Calculated properties

Cr2WMoN4 [P-6m2], (11-20) surface, 5.6 Å film | HSE06 hybrid DFT | net magnetization 0.5 Bohr magnetons per atom
ScCo2 [P63/mmc], (10-10) surface, 4.1 Å film | r2SCAN+rVV10 | net magnetization 1.0 Bohr magnetons per atom
Co2Ni7PtPd2 [I4mm, #107] | r2SCAN meta-GGA | net magnetization 0.9 Bohr magnetons per atom
CoPd [R-3m, #166] | r2SCAN meta-GGA | net magnetization 1.1 Bohr magnetons per atom; vs measured: CoPd (Fm-3m): saturation moment per atom = 1.16 μB (extrapolated to 0 K and infinite field, magnetic induction)
KH2MnPO5 [Pmn21], (100) surface, 5.7 Å film | LDA+U (remark: not the ground state) | net magnetization 0.5 Bohr magnetons per atom
Ta5Co [P2/m, #10] | r2SCAN meta-GGA | net magnetization 0.1 Bohr magnetons per atom
CrPd3Cu3, thin film exposing the (0001) face, roughly 11 angstroms thick, using the ordered phase's crystallographic axes, outermost chromium atoms replaced by manganese | r2SCAN meta-GGA | net magnetization 0.6 Bohr magnetons per atom
Gd2Pd6In [P-3m1, #164] | HSE06 hybrid DFT | net magnetization 1.6 Bohr magnetons per atom
Co7Cu [Imm2, #44], (100)-oriented surface, 6.1 Å thick film | DFT-LDA | net magnetization 1.5 Bohr magnetons per atom
Y2CoZn [P4/mmm], (110) surface, 4.8 Å film | BLYP | net magnetization 0.0 Bohr magnetons per atom
RhMnNi2Se8 [C2/m] | r2SCAN+rVV10 (remark: not the ground state) | net magnetization 0.2 Bohr magnetons per atom
MnNiP [P4/nmm, #129], (100)-oriented surface, 8.4 Å thick film | HSE06 hybrid DFT | net magnetization 1.3 Bohr magnetons per atom
CoPdNi2 [P4/mmm], (110) surface, 5.4 Å film | vdW-DF2 | net magnetization 0.9 Bohr magnetons per atom
HfMnO4 [P2/c], (010) surface, 10.3 Å film | r2SCAN meta-GGA (remark: not the ground state) | net magnetization 0.5 Bohr magnetons per atom
IrRh2Co2Ni3 [Fmmm, #69] | BEEF-vdW | net magnetization 0.9 Bohr magnetons per atom
MnPt3O8 [R-3m, #166] | optB88-vdW (remark: not the ground state) | net magnetization 0.2 Bohr magnetons per atom
Np2Pt2In [P4/mbm] | vdW-DF2 (remark: not the ground state) | net magnetization 1.5 Bohr magnetons per atom
xenotime-type holmium(III) arsenate, (110)-oriented surface, 5.0 Å thick film | HSE06 hybrid DFT | net magnetization 0.7 Bohr magnetons per atom
TiMn2Sb [Fm-3m, #225] | vdW-DF2 | net magnetization 0.2 Bohr magnetons per atom
NbVAu10 [C2/m, #12] | HISS (remark: not the ground state) | net magnetization 0.1 Bohr magnetons per atom
FeRh4 [I4/mmm, #139] | BEEF-vdW (remark: not the ground state) | net magnetization 0.6 Bohr magnetons per atom
Ru2CoNi [R-3m, #166] | DFT (PBEsol) | net magnetization 0.3 Bohr magnetons per atom
MnTiF6 (manganese fluorotitanate) [Fm-3m, #225], (001)-oriented surface, 4.0 Å thick film | HISS | net magnetization 0.6 Bohr magnetons per atom
FePt2Ni [I-4m2, #119], (100)-oriented surface, 9.3 Å thick film | r2SCAN+rVV10 | net magnetization 1.2 Bohr magnetons per atom
CrSe2 [P-3m1] | rev-vdW-DF2 | net magnetization 0.7 Bohr magnetons per atom
CmO2 [Fm-3m, #225], (110)-oriented surface, 9.5 Å thick film | PBEsol+SOC | net magnetization 1.9 Bohr magnetons per atom
Fe5Pt4Pd [P4/mmm], (110) surface, 7.6 Å film | HSE03 | net magnetization 1.9 Bohr magnetons per atom
ZnCuAl4O8 [F-43m] | TASK | net magnetization 0.1 Bohr magnetons per atom
Mn2As2O7 (manganese(II) diarsenate) [C2/m, #12], (110)-oriented surface, 5.2 Å thick film | DFT-LDA (remark: not the ground state) | net magnetization 0.9 Bohr magnetons per atom
LiVTiSe4 [Cm, #8], (010)-oriented surface, 3.5 Å thick film | DFT (PBEsol) | net magnetization 0.3 Bohr magnetons per atom
CuNb2O6 (copper(II) niobate) [P-1, #2], (100)-oriented surface, 10.9 Å thick film | r2SCAN+D3(BJ) (remark: not the ground state) | net magnetization 0.1 Bohr magnetons per atom
Zr3Ti5Co2Ag6 [I4mm, #107] | r2SCAN meta-GGA (remark: doubtful: the cells may be in different spin or electronic states, so their differences needn't come from the stated change) | net magnetization 0.4 Bohr magnetons per atom